First-principles data

With r2SCAN meta-GGA, we obtain for bromapatite (Ca5(PO4)3Br) a r.m.s. amplitude of thermal vibration of Br along the c-axis at T = 298 K of 0.116 Å and a root-mean-square displacement of bromine perpendicular to the c axis at 298 K of 0.107 Å.
With r2SCAN meta-GGA, we obtain for the lanthanum zinc arsenide LaZn3As3 (No. 62) a u_rms(As) along a at 298 K of 0.093 Å, a root-mean-square displacement of arsenic atoms along b at 298 K of 0.089 Å and a r.m.s. amplitude of thermal vibration of As along the c-axis at T = 298 K of 0.094 Å.
Calculations on the barium zinc bismuth arsenide Ba2ZnBiAs (No. 11) with r2SCAN+rVV10 yield a u_rms(Ba) along a at 298 K of 0.142 Å, a root-mean-square displacement of barium atoms along b at 298 K of 0.110 Å, a r.m.s. amplitude of thermal vibration of Ba along the c-axis at T = 298 K of 0.117 Å, a u_rms(Zn) along a at 298 K of 0.121 Å, a root-mean-square displacement of zinc atoms along b at 298 K of 0.128 Å and a r.m.s. amplitude of thermal vibration of Zn along the c-axis at T = 298 K of 0.134 Å.
With r2SCAN+rVV10, we obtain for Ca2(O2)Br3 (No. 12) a u_rms(Ca) along a at 298 K of 0.136 Å, a root-mean-square displacement of calcium atoms along b at 298 K of 0.120 Å, a r.m.s. amplitude of thermal vibration of Ca along the c-axis at T = 298 K of 0.156 Å, a u_rms(O) along a at 298 K of 0.155 Å, a root-mean-square displacement of oxygen atoms along b at 298 K of 0.143 Å and a r.m.s. amplitude of thermal vibration of O along the c-axis at T = 298 K of 0.156 Å.